Crystal & Symmetry & Case & Theory & Remark & Result \\
\hline
Ru3WN4 & #35 & - & PBEsol & - & ΔEf 0.27 eV per atom \\
magnesium boronitride (Mg3BN3) & #123 & ε_biax = +3% in the (001) plane, all other strains zero & r²SCAN0 & - & computed direct gap Eg,dir 2.335 eV; strain energy 17.24 meV atom⁻¹; half-trace of the in-plane stress tensor (compression negative) 8.398 GPa \\
SnGe2Si2 & #44 & - & PET-OMAD-S (machine-learned potential) & without LO-TO splitting & top zone-centre optical mode 446 cm⁻¹ \\
HfSnS2Se2 & Cm & -1.5% uniaxial strain along [001] & GAM & - & electronic density of states near the Fermi level (within about 0.2 eV) 0.101 states/eV per atom \\
Al2Ag2La & #139 & - & PET-MAD-S 1.6 (machine-learned potential) & doubtful: it relaxed to a cell whose proportions differ from the given one's by over 8%; without LO-TO splitting & top zone-centre optical mode 335 cm⁻¹ \\
SnSiO4 & I-4 & -3.6% uniaxial strain along [100] & LDA & - & computed band gap Eg 3.27 eV \\
MgB2SiO6 & #148 & - & HSE06+BSE & - & electron–hole binding energy of the lowest direct excitonic state 1.168 eV; optical gap (lowest bright exciton) 7.096 eV; BSE refractive index at 589 nm 1.822 \\
Ru4GeSi3 & #146 & - & LDA & - & computed band gap Eg 0.17 eV \\
InPtRhTi & #119 & in the ScRhPtIn lattice & r2SCAN & doubtful & ħω_p,ab 1.887 eV; basal-plane ρλ 35.65 10⁻¹⁶ Ω m² \\
MgRa2F6 & #139 & in the Ba2MgF6 lattice & PBEsol & - & lowest q = 0 optical phonon frequency ν_opt (minus sign if imaginary) 67.94 cm⁻¹; ⟨ε∞⟩ 2.694; long-wavelength refractive index n∞ averaged over polarisation directions 1.641; ne − no -0.010 \\
thionyl difluoride (SOF2) & #29 & - & PET-OMAD-S+D3(BJ) (machine-learned potential) & without LO-TO splitting & top zone-centre optical mode 1247 cm⁻¹ \\
YMg2 & #191 & - & HISS & - & electronic density of states near the Fermi level (within about 0.2 eV) 0.776 states/eV per atom; ⟨vF⟩ 5.178 10⁵ m/s; Voigt–Reuss–Hill shear modulus 29.82 GPa; isotropic Young's modulus in the Voigt–Reuss–Hill (VRH) scheme 71.95 GPa; single-crystal elastic constant C11 94.47 GPa; single-crystal elastic constant C12 15.42 GPa \\